First-principles data

Cd5S2SeTe2 (Cm), (010) surface, 8.7 Å film; HISS+SOC; ionisation energy 6.27 eV
CdMg2Se4Zn(11-20) surface (P3m1, #156), 10.4 Å film; DFT (PBEsol); ionisation energy 5.83 eV
MgSb2Sr2(100) surface (Cmc21, #36), 7.1 Å film; HISS; ionisation energy 4.12 eV
CdCsF5K2(010) surface (Immm, #71), 9.6 Å film; HSEsol; ionisation energy 7.80 eV
Al5AsPSb3(010) surface (Imm2, #44), 4.2 Å film; DFT (r2SCAN); ionisation energy 5.14 eV
tetragonal magnesium fluoride(100) surface, 13.9 Å film; hybrid DFT (HSE06); ionisation energy 11.14 eV
Br6Fr2Pd(111) surface (Fm-3m, #225), 6.2 Å film; BEEF-vdW; ionisation energy 6.28 eV
GaIn2P2Sb(010) surface (Imm2, #44), 6.3 Å film; hybrid DFT (HSE06); ionisation energy 4.82 eV
AlBInP3(11-20) surface (P3m1, #156), 7.4 Å film; hybrid DFT (HSE06); ionisation energy 5.69 eV
CoO6SeSr(11-20) surface (P312, #149), 9.7 Å film; HISS (remark: doubtful: this k-mesh is coarse for a metal); ionisation energy 8.57 eV
InKSe(001) surface (Cmcm, #63), 13.0 Å film; DFT (PBEsol); ionisation energy 3.51 eV
Cl6Mg2Mn, neutral antisite Mg on the Cl sublattice (next to 2 Mg and 1 Mn) in a sheet, 27-atom cell; DFT (PBEsol) (remark: doubtful); ionisation energy 4.35 eV
MnO5Se2(001) surface (C2/c, #15), 7.6 Å film; hybrid DFT (HSE06); ionisation energy 6.32 eV
Mg2Te3Zn(010) surface (Cc, #9), 13.4 Å film; DFT (r2SCAN); ionisation energy 5.95 eV
FrK2CrO4 (I-42m), (100) surface, 12.7 Å film; hybrid DFT (HSE06); ionisation energy 4.28 eV
HgMg2Te4Zn(11-20) surface (P3m1, #156), 4.5 Å film; DFT (r2SCAN); ionisation energy 5.92 eV
HgS3Se2Zn4(100) surface (Imm2, #44), 3.9 Å film; DFT (LDA); ionisation energy 5.70 eV
B2Ba2NiO6(100) surface (C2/m, #12), 12.3 Å film; hybrid DFT (HSE06); ionisation energy 4.88 eV
Ga3InSSe3 (Pm, #6), sheet, 1 layer; r²SCAN+D3(BJ) (remark: doubtful); ionisation energy 6.21 eV
As2Ga2In3Sb3(11-20) surface (R3m, #160), 6.6 Å film; HISS; ionisation energy 5.27 eV
B2C2Ca(100) surface (I4/mcm, #140), 8.0 Å film; hybrid DFT (HSE06); ionisation energy 5.42 eV
Ba3GeO (Pnma), (001) surface, 3.7 Å film; hybrid DFT (HSE06); ionisation energy 2.19 eV
Cl6Cs2HgPd(100) surface (I4/mmm, #139), 7.4 Å film; DFT (PBEsol); ionisation energy 6.05 eV
CaGaI3(110) surface (C2/m, #12), 12.9 Å film; TASK; ionisation energy 6.24 eV
BiSbSnTe4, sheet; hybrid DFT (HSE06); ionisation energy 5.22 eV
Ga2O6Sr3(101) surface (I4/mmm, #139), 11.3 Å film; vdW-DF2; ionisation energy 4.93 eV
GePtS(100) surface (Pca21, #29), 11.7 Å film; MVS; ionisation energy 5.08 eV
RbScS2, (11-20) film, about 10 Å thick, with Na for the outermost Rb; DFT (LDA); ionisation energy 5.01 eV
Sn5HgSe6 (C2/m), (010) surface, 12.5 Å film; HSEsol (remark: doubtful: this k-mesh is coarse for a metal); ionisation energy 4.65 eV
LiS2Y(101) surface (I41/amd, #141), 9.7 Å film; DFT (r2SCAN); ionisation energy 6.11 eV
AuC2Na(110) surface (P4/mmm, #123), 10.5 Å film; DFT (LDA); ionisation energy 5.65 eV
VOBr2 (vanadium oxydibromide) (Immm, #71), sheet, 3 layers; HSE06+D3(BJ) (remark: doubtful: this k-mesh is coarse for a metal); ionisation energy 7.22 eV